cubic strontium titanium trioxide in Pm-3m | r2SCAN (remark: a coarse k-mesh leaves it low) | high-frequency dielectric constant: 5.6 [measured: electronic permittivity 6.2 (from n squared)]
tetragonal magnesium germanium diarsenide in I-42d | r2SCAN (remark: a coarse k-mesh leaves it low) | high-frequency dielectric constant: 9.4
tetragonal GaInP2 in P-4m2 | r2SCAN (remark: a coarse k-mesh leaves it low) | high-frequency dielectric constant: 9.3
cubic indium monoarsenide in F-43m | HSE06 (remark: a coarse k-mesh leaves it low) | high-frequency dielectric constant: 10.7 [measured: electronic permittivity 11.8 (300 K)]
tetragonal zinc germanium diphosphide in I-42d | r2SCAN (remark: a coarse k-mesh leaves it low) | high-frequency dielectric constant: 9.9 [measured: electronic permittivity 10.07 (chalcopyrite)]
AgAlSe2 in I-42d | r2SCAN (remark: a coarse k-mesh leaves it low) | high-frequency dielectric constant: 6.0
hexagonal aluminium nitride in P6_3mc | r2SCAN (remark: a coarse k-mesh leaves it low) | high-frequency dielectric constant: 4.2 [measured: AlN (zinc blende, F-43m): electronic permittivity 4.2]
rhombohedral dibismuth tritelluride in R-3m | r2SCAN (remark: a coarse k-mesh leaves it low) | high-frequency dielectric constant: 22.7 [measured: Bi2Te3 (phase not stated): electronic permittivity 85 (in the basal plane, 15 K, infrared reflectance)]
rhombohedral aluminum(III) oxide in R-3c | r2SCAN (remark: a coarse k-mesh leaves it low) | high-frequency dielectric constant: 3.1 [measured: electronic permittivity 3.1 (single crystal, 300 K)]
tetragonal Si3Ge in P-4m2 | r2SCAN (remark: a coarse k-mesh leaves it low) | high-frequency dielectric constant: 11.9
CdSe in F-43m | r2SCAN (remark: a coarse k-mesh leaves it low) | high-frequency dielectric constant: 6.4 [measured: CdSe (phase not stated): electronic permittivity 6.2 (optical frequency)]
tetragonal cadmium tin diarsenide in I-42d | HSE06 (remark: a coarse k-mesh leaves it low) | high-frequency dielectric constant: 11.2 [measured: electronic permittivity 13.7 (chalcopyrite)]
SiC in P63mc (6H) | r2SCAN (remark: a coarse k-mesh leaves it low) | high-frequency dielectric constant: 6.5
cubic boron monoarsenide in F-43m | r2SCAN (remark: a coarse k-mesh leaves it low) | high-frequency dielectric constant: 9.2